{"compound": "orthorhombic titanium disilicide", "space_group": "Fddd, orthorhombic", "system": "unsupported 1.24-nm-thick nanosheet with (111) faces, made, a<b<c axis convention, 20 atomic layers, both sides ending in Si with the cut 0.28 Å above the next Si layer, ordered layer of adsorbed F (4.4 atoms/nm²) on the top surface", "method": "DFT-r2SCAN", "remark": "this method missed its lab check on elements' work functions", "work function (mean of the top and bottom faces) [eV]": 5.16}
{"compound": "initially bare Ir(100), after adsorbing 20.4 O per nm²", "system": "1.18 nm² cell", "method": "r2SCAN+rVV10", "remark": "a rebuilt layer, which a real surface needn't reach; r2SCAN+rVV10's magnetism here may be an artefact; this coverage is unstable against its neighbours, or a lower structure was missed; this method missed its lab check on level shifts", "work function [eV]": 6.93, "change in work function from the unmodified surface [eV]": 1.20}